Calculated properties

Formula & Symmetry & Theory & Unrenormalized Sommerfeld coefficient γ0 [mJ/(mol K²)] \\
\hline
SrEuAg2Sb2 & P-3m1 & r2SCAN+rVV10 & 1.32 \\